Simulation summary

Formula, Space group, Case, Functional, Lowest optical phonon at the zone centre (negative if imaginary) [cm⁻¹]
Os4O5, Cmcm, -, DFT (PBEsol), 30.11
NdY2O4Cl, P4/mmm, -, MACE-MPA-0 (machine-learned potential), -100.9
Pt3Pd7, Amm2, -, EAM (force field), 73.32
H6NiO3F3, R3m, -, PET-OMat-S (machine-learned potential), 27.75
Co2Al, P6_3/mmc, -, MACE-MPA-0 (machine-learned potential), -153.5
Hf2Zr4CoSn2, Amm2, -, MACE-MPA-0 (machine-learned potential), 69.78
Al4W5, I4/mmm, -, MACE-MPA-0 (machine-learned potential), 40.61
C20H14F4O4, P-1, at 0.5 gigapascals, r2SCAN+D3(BJ), 38.56
Cd4HgO5, C2/m, -, SevenNet-0 (machine-learned potential), 63.81
Ba6Pd5O15, R32, -, DFT (PBEsol), -239.7
In3Ga2N5, I-4m2, -, MACE-MPA-0 (machine-learned potential), 76.73
LaYTa2O8, I-4, -, MACE-MPA-0 (machine-learned potential), 75.80
LiMgSeH, R-3m, -, PET-OMat-S (machine-learned potential), -209.1
BaCa2Sn, Cmcm, -, DFT (PBEsol), 50.29
CoCu3, Pm-3m, -, PET-OMat-S (machine-learned potential), 167.2
CuAg3Au3In3, P3m1, -, PET-OMat-S (machine-learned potential), 27.45